Within SevenNet-0 (machine-learned potential), a sheet of Mn4 Se3 Te1 in Amm2 (1-layer-thick film) (remark: doubtful: it includes the strain energy of another functional's geometry) is found to have a ΔEf of -0.3 eV atom⁻¹.
a (010)-oriented Nb1 O5 Ta1 surface in P2_1/m (slab thickness = 7.7 Å) was studied in PBE (remark: doubtful: it includes the strain energy of another functional's geometry), where its surface formation energy equals 0.6 J m⁻².
As1 Ga2 In2 Sb3 in Cm was studied in PBEsol, where its bulk modulus equals 50 GPa.
a (110)-oriented tungsten surface (slab thickness = 6.7 Å) was studied in PBE, where its electronic density of states near the Fermi level (within about 0.2 eV) equals 0.871 states/eV per atom.
A neutral aluminum vacancy defect (Vac_Al) (site 2 of 3) in Al1 As1 In1 P1 in Pm (24-atom cell, chemical potentials of the pure elements) was studied in r²SCAN (remark: doubtful: it includes the strain energy of another functional's geometry), where its formation energy E_f equals 4.8 eV.
Within r²SCAN, cubic boron antimonide is found to have an atomic volume of 18 Å³/atom.
Within r²SCAN, a germanium substitutional on boron (Ge_B) in B1 Mg1 Na1 O3 in C2/c (doped with 25% germanium) is found to have a unit-cell parameter a of 5.054 Å, a b of 8.924 Å, a length of lattice vector c of 5.714 Å, a ⟨d⟩ from the doped site to its 3 NNs of 1.750 Å and a ΔV_atom/V_atom of 8.655 %.
Hf1 O8 Si1 Sn2 in C2 was studied in PBE, where its atomic volume equals 22 Å³/atom.
Within rigid-ion Morse (force field), O4 Sn1 Zr1 in I4_1/a (remark: doubtful: the cell and its end members may not have kept one structure) is found to have an E_mix (ref. SnO2 and ZrO2, both P42/nmc) of 11.34 meV atom⁻¹.
Within LDA, Heusler VCo2Sn is found to have an electronic density of states near the Fermi level (within about 0.2 eV) of 1.558 states/eV per atom, an average band velocity magnitude at EF of 1.409 10⁵ m/s, a spin polarization around the Fermi energy of 7.80 % and a maximum site-projected spin moment of 0.831 μ_B.
The (11-20) surface of Si3C in R3m (3.4 Å film) was studied in PBE, where its mean NN distance equals 1.915 Å, its separation of the film's two opposite outermost atomic planes equals 2.737 Å and its minimum atomic pair distance r_min equals 1.772 Å.
A cadmium substitutional on zinc (Cd_Zn) in Ni1 Ta6 Zn1 in Pm-3 (1/4 substitution) was studied in PBEsol, where its substitutional energy equals 0.9 eV.
Within PBEsol, InAl3PAs3 in Pm is found to have an atomic volume of 23 Å³/atom.
Within rev-vdW-DF2, neutral selenium on the tantalum site (Se_Ta) in Mo1 Se4 Ta1 in P-6m2 (24-atom cell, chemical potentials of the pure elements) (remark: doubtful: it includes the strain energy of another functional's geometry) is found to have a formation energy E_f of 3.9 eV.
a (11-20)-oriented CuPt-ordered InGaAs2 surface in R3m (slab thickness = 4.2 Å) was studied in RPBE, where its valence band maximum below the vacuum level equals 5.0 eV.
A sheet of Cl1 I1 Ni1 in R3m (number of layers: 2) was studied in rev-vdW-DF2, where its maximum site-projected spin moment equals 1.284 μ_B.
A neutral zinc vacancy defect (Vac_Zn) in stannite CuZn2InSe4 (32-atom cell, chemical potentials of the pure elements) was studied in PW91 (remark: doubtful: it includes the strain energy of another functional's geometry), where its formation energy E_f equals 2.0 eV.
a (110)-oriented antifluorite sodium selenide surface (slab thickness = 14.5 Å) was studied in PBE, where its EA equals 2.7 eV.
a (10-10)-oriented Mn2 Ta1 surface in P6_3/mmc (slab thickness = 12.3 Å) was studied in r²SCAN (remark: doubtful), where its electronic density of states near the Fermi level (within about 0.2 eV) equals 1.322 states/eV per atom.
a (11-20)-oriented C1 Ge1 Si2 surface in P3m1 (slab thickness = 8.5 Å) was studied in PBEsol, where its mean NN distance equals 2.010 Å, its separation of the film's two opposite outermost atomic planes equals 8.325 Å and its minimum atomic pair distance r_min equals 1.826 Å.
A bismuth substitutional on selenium (Bi_Se) (next to 1 Sn and 2 Ti) in a sheet of Se4 Sn1 Ti1 (doped with 6.25% bismuth) was studied in PBEsol (remark: doubtful), where its workfunction equals 5.2 eV.
Within PBEsol, a neutral sulfur vacancy defect (Vac_S) in a sheet of Hf3 S2 Se2 Te2 (supercell size: 27 atoms) is found to have a thickness between the outermost atoms of 3.919 Å, a mean outward displacement of first-shell atoms from the defect site of 0.356 Å and a maximum displacement of a host atom from its unrelaxed position of 0.387 Å.
a (11-20)-oriented C1 Ge1 Si1 Sn1 surface in P3m1 (slab thickness = 3.7 Å) was studied in PBE, where its calculated Eg^dir equals 0.730 eV.
Within HSE06@PBE, a neutral tellurium vacancy defect (Vac_Te) (site 4 of 6) in Bi3 Sb1 Te6 in Cm (supercell size: 30 atoms) is found to have a calculated largest energy gap near the Fermi level of 0.502 eV and a calculated energy of the lowest unoccupied state relative to the highest occupied state of 0.502 eV.
A neutral Si interstitial in Hf2IrPtSi2 in Pmc21 (24-atom cell) was studied in vdW-DF-cx, where its electronic density of states near the Fermi level (within about 0.4 eV) equals 0.334 states/eV per atom.
a (110)-oriented Cu1 Sn1 Zn1 surface in Fmmm (slab thickness = 6.8 Å) was studied in PBE, where its mean NN distance equals 2.584 Å, its separation of the film's two opposite outermost atomic planes equals 5.860 Å and its minimum atomic pair distance r_min equals 2.509 Å.
Mg6 O12 Se1 Te1 in R-3 was studied in rSCAN (remark: doubtful: it includes the strain energy of another functional's geometry), where its E_mix (ref. Mg3TeO6 and Mg3SeO6, both R-3) equals 9.204 meV atom⁻¹.
Within PBE, a (010)-oriented Na1 S4 Sc1 Y2 surface in C2/m (slab thickness = 3.9 Å) is found to have an electronic density of states near the Fermi level (within about 0.2 eV) of 0.639 states/eV per atom.
Within HSE06@PBE, a sheet of Ga2SeS in P3m1 (3 layers) (remark: doubtful) is found to have a valence band maximum below the vacuum level of 6.3 eV.
Within PBE, Al1 Ga2 P3 in C2/m is found to have a unit-cell parameter a of 20.17 Å, a b of 3.888 Å, a length of lattice vector c of 6.857 Å and an angle between the a and c axes of the conventional cell of 109.0 °.
Within PBEsol, hafnium titanate in I4_1/a is found to have an atomic volume of 10 Å³/atom.
a (11-20)-oriented Bi1 Na1 S1 Se1 surface in R3m (slab thickness = 8.2 Å) was studied in AM05, where its EA equals 2.9 eV.